We ran ωB97X-D3(BJ) on the bimolecular gas-phase insertion step SiCl<sub>2</sub> + Nb(CH<sub>3</sub>)<sub>3</sub>Cl<sub>2</sub> → Nb(SiCl<sub>2</sub>CH<sub>3</sub>)(CH<sub>3</sub>)<sub>2</sub>Cl<sub>2</sub> and found that its r(Nb···C) in the product (cleaved bond) is 3.94 Å, its Nb-C Mayer BO (cleaved bond, product) is 0.00, its new Nb–Si bond length in the product is 2.58 Å, its Mayer bond order between the newly bonded Nb and Si atoms in the product is 0.93, its new Si–C bond length in the product is 1.86 Å and its Mayer bond order between the newly bonded Si and C atoms in the product is 1.18.
We ran ωB97X-D3(BJ) on gaseous Nb(tBu)Cl4⁻ (doublet, anion of: (tert-butyl)tetrachloroniobium) and found that its centre-to-ligand Nb–C distance is 2.160 Å, its length of the shortest bond between central Nb and ligand Cl is 2.337 Å, its max. central atom-ligand distance d(Nb-Cl) is 2.418 Å, its smallest angle between Nb–C and Nb–Cl bonds at the same Nb atom is 94 °, its max. bond angle C-Nb-Cl is 119 ° and its smallest Cl–Nb–Cl bond angle is 87 °.